r2SCAN gives Ti$_{4}$MoGeSi$_{2}$ [Imm2, no. 44] (+2.4% biaxial strain in (001), no Poisson relaxation) (remark: doubtful) a strain energy per atom of 16.26 meV per atom.
SevenNet-0 (machine-learned potential) gives FeCo5Ga2 [I4/mmm] (+2% uniaxial strain along [100]) a strain energy per atom of 2.553 meV per atom and an applied uniaxial stress (σ > 0 for tension) of 3.517 GPa.
SevenNet-0 (machine-learned potential) gives strontium hafnium titanium oxide (Sr$_{3}$HfTiO$_{7}$) [I4mm, no. 107] (+2.25% biaxial strain in (110), no Poisson relaxation) a strain energy per atom of 13.16 meV per atom and an average in-plane stress (tensile positive) of 6.268 GPa.
MACE-MPA-0 (machine-learned potential) gives yttrium iron iridium silicide (YFeIrSi$_{2}$) [I$\bar{4}$m2, no. 119] (-2% (001) biaxial strain) a strain energy per atom of 10.68 meV per atom and an average in-plane stress (tensile positive) of -5.453 GPa.
PBEsol predicts that dolomite (CaMgC$_{2}$O$_{6}$) (uniaxially strained by +1.6% along [11$\bar{2}$0]) has a strain energy per atom of 1.169 meV per atom and an applied uniaxial stress (σ > 0 for tension) of 2.227 GPa.
rev-vdW-DF2 predicts that ordered SnS$_{1.2}$Te$_{0.8}$ [P3m1, no. 156] (+1.6% biaxial strain in (0001), no Poisson relaxation) (remark: doubtful) has a strain energy per atom of 4.003 meV per atom.
GFN1-xTB (tight binding) gives InGa4AlP6 [Pmm2] (+1% uniaxial strain along [001]) a strain energy per atom of 0.487 meV per atom and an applied uniaxial stress (σ > 0 for tension) of 0.690 GPa.
PBEsol predicts that Sn$_{3}$Ge$_{12}$Pb [P3m1, no. 156] (uniaxially strained by +1% along [11$\bar{2}$0]) has a strain energy per atom of 0.578 meV per atom and an applied uniaxial stress (σ > 0 for tension) of 0.777 GPa.
PET-MAD-S 1.6 (machine-learned potential) gives Li$_{2}$RaGeSe$_{4}$ [I$\bar{4}$2m, no. 121] (uniaxially strained by -0.8% along [100]) a strain energy per atom of 0.167 meV per atom and an applied uniaxial stress (σ > 0 for tension) of -0.264 GPa.
r2SCAN+rVV10 predicts that Hf$_{2}$NbSe$_{3}$Te$_{3}$ [P3m1, no. 156] (+2% biaxial strain in (0001), no Poisson relaxation) (remark: doubtful) has a strain energy per atom of 7.793 meV per atom.
SevenNet-0 (machine-learned potential) predicts that intermetallic Mg$_{3}$Pt$_{3}$Zn$_{2}$ [Immm, no. 71] (+1.5% (001) biaxial strain) has a strain energy per atom of 2.473 meV per atom and an average in-plane stress (tensile positive) of 1.617 GPa.
PET-OMAD-S (machine-learned potential) gives ordered Sc$_{2}$S$_{0.5}$Se$_{2.5}$ [C2/m, no. 12] (uniaxially strained by +1.6% along [100]) a strain energy per atom of 1.741 meV per atom and an applied uniaxial stress (σ > 0 for tension) of 1.514 GPa.
LAK predicts that Fe4AlSi3 [P4/mmm] (-2.4% biaxial strain in the (100) plane) has a strain energy per atom of 23.57 meV per atom and an average in-plane stress (tensile positive) of -15.12 GPa.
MACE-MPA-0 (machine-learned potential) predicts that intermetallic USn [R$\bar{3}$m, no. 166] (+2.4% [0001] uniaxial strain, lateral dimensions fixed) has a strain energy per atom of 9.307 meV per atom and an applied uniaxial stress (σ > 0 for tension) of 4.892 GPa.
r2SCAN gives gallium sulfide (Ga$_{2}$S$_{3}$) [Cm, no. 8] (uniaxially strained by +0.8% along [001]) a strain energy per atom of 0.133 meV per atom and an applied uniaxial stress (σ > 0 for tension) of 0.327 GPa.
PBEsol predicts that Ga$_{6}$AlN$_{3}$As$_{4}$ [Imm2, no. 44] (shear strain of +1.12% between the [010] and [001] directions) has a strain energy per atom of 0.407 meV per atom and a stress in shear of 0.679 GPa.
MACE-MPA-0 (machine-learned potential) gives chromium silicide (CrSi) [P2$_{1}$/c, no. 14] (uniaxially strained by -2% along [100]) a strain energy per atom of 3.208 meV per atom and an applied uniaxial stress (σ > 0 for tension) of -4.118 GPa.
GAM predicts that Hg$_{3}$SSe$_{2}$ [P3m1, no. 156] (+2% [0001] uniaxial strain, lateral dimensions fixed) has a strain energy per atom of 2.087 meV per atom and an applied uniaxial stress (σ > 0 for tension) of 1.228 GPa.
GFN1-xTB (tight binding) gives ordered GaP$_{0.6}$As$_{0.4}$ [C2, no. 5] (shear strain of +2.25% between the [010] and [001] directions) a strain energy per atom of 1.585 meV per atom and a stress in shear of 0.995 GPa.
r2SCAN gives ordered ScIn$_{0.5}$Ga$_{0.5}$O$_{3}$ [R3, no. 146] (+1.5% [11$\bar{2}$0] uniaxial strain, lateral dimensions fixed) a strain energy per atom of 2.386 meV per atom and an applied uniaxial stress (σ > 0 for tension) of 4.778 GPa.
PBEsol gives RuIn3 [P42/mnm] (+0.5% uniaxial strain along [100]) a strain energy per atom of 0.204 meV per atom and an applied uniaxial stress (σ > 0 for tension) of 0.613 GPa.
LDA gives Sc6AsN5 [P31m] (+1% biaxial strain in the (0001) plane, other dimensions held) (remark: doubtful: it relaxed to a cell whose proportions differ from the given one's by over 8%) a strain energy per atom of 3.075 meV per atom and an average in-plane stress (tensile positive) of 3.241 GPa.
PET-MAD-S 1.6 (machine-learned potential) predicts that intermetallic Pt$_{7}$Pd [Fm$\bar{3}$m, no. 225] (+2.25% biaxial strain in (001), no Poisson relaxation) has a strain energy per atom of 19.52 meV per atom and an average in-plane stress (tensile positive) of 8.681 GPa.
r2SCAN predicts that zinc gallium fluoride (ZnGaF$_{5}$) [Immm, no. 71] (uniaxially strained by +3% along [100]) (remark: doubtful: two programs disagree under PBEsol) has a strain energy per atom of 6.573 meV per atom.